{"compound": "FeH2Cl2", "space_group": "Cccm", "method": "r2SCAN+U+rVV10", "enthalpy of formation [eV atom⁻¹]": -0.67}
{"compound": "ScHfFeCu", "space_group": "P4mm", "method": "DFT-r2SCAN", "imaginary dielectric function ε_2 (interband only) at 0.5 eV": 33, "imaginary dielectric function ε_2 (interband only) at 0.75 eV": 30, "imaginary dielectric function ε_2 (interband only) at 1 eV": 20, "imaginary dielectric function ε_2 (interband only) at 1.25 eV": 16, "imaginary dielectric function ε_2 (interband only) at 1.5 eV": 16, "imaginary dielectric function ε_2 (interband only) at 2 eV": 13}